Computed values

With HSE06, we obtain for rosiaite-type SrSb2O6 (remark: or more) a HSE06 minimum direct CB1–CB2 splitting near the CBM of 3 eV. With HSE06, we obtain for B1 BeO (remark: or more) a HSE06 minimum direct CB1–CB2 splitting near the CBM of 3 eV. Calculations on MgAl4O7 (C2/c) (carriers: electrons) with HSE06 (remark: or more) yield a HSE06 minimum direct CB1–CB2 splitting near the CBM of 3 eV. With HSE06, we obtain for Ag2HgSiO4 (Fmm2) (remark: or more) a HSE06 minimum direct CB1–CB2 splitting near the CBM of 3 eV. Calculations on Mg2CdO3 (P-3m1) with HSE06 (remark: or more) yield a HSE06 minimum direct CB1–CB2 splitting near the CBM of 3 eV. With HSE06, we obtain for Mg3ZnO4 (I4/mmm) (remark: or more) a HSE06 minimum direct CB1–CB2 splitting near the CBM of 3 eV. Calculations on Mg4Zn3O7 (P6_3) with HSE06 (remark: or more) yield a HSE06 minimum direct CB1–CB2 splitting near the CBM of 3 eV.